DFT results

When InGa6As7 in R3m, No. 160 (-2.4% (0001) biaxial strain) is calculated with PET-MAD-S 1.6 (machine-learned potential), the mean atomic volume is 22.8 Å^3/atom.

When Rh4CoSi2 in R-3m, No. 166 is calculated with DFT-PBEsol, the bulk modulus is 232 GPa.